Task: estimate the PBEsol, harmonic result for TaRhGe (Pnma) (element: Ge).
Answer: lowest Γ-point optical phonon frequency (PBEsol, negative if imaginary) 86 cm^-1, highest Γ-point phonon frequency without LO-TO splitting (PBEsol) 293 cm^-1, PBEsol frequency of the softest cell-doubling mode (negative values denote imaginary modes) 57 cm^-1, most negative imaginary-mode wavenumber calculated with the PBEsol functional (0 if none) 0 cm^-1, highest phonon frequency calculated with PBEsol 301 cm^-1 and average phonon frequency (PBEsol) 176 cm^-1

Task: estimate the r2SCAN+rVV10 with independent particles and r2SCAN+rVV10's gap, where absorption reaches 1 per μm result for RbPt2Se3 (R-3m).
Answer: photon energy at which the absorption coefficient reaches 1 μm⁻¹ 1.26 eV

Q: What does r2SCAN meta-GGA give for Yb2BeSi2O7 (P-421m, No. 113)?
A: The net magnetic moment μ is 0.00 μB per atom.

Task: estimate the r2SCAN meta-GGA result for MgIn2Se4 (I-4).
Answer: r2SCAN electronic dielectric constant 5.98

Q: What does r2SCAN+rVV10 give for rock-salt MnTe (Fm-3m, No. 225)?
A: The E_form is -0.51 eV/atom.
Experiment gives MnTe (P63/mmc) a formation enthalpy of -108.7 kJ/mol (298 K).

Task: estimate the linear response in r2SCAN result for D022 TaGa3.
Answer: EPC constant λ 0.15

Task: estimate the r2SCAN meta-GGA result for RbBS8 (C2, No. 5).
Answer: atomic volume 25.8 Å^3/atom

Q: What does r2SCAN+rVV10 give for CsGeBr3 (Pmc21)?
A: The E_form is -1.24 eV/atom.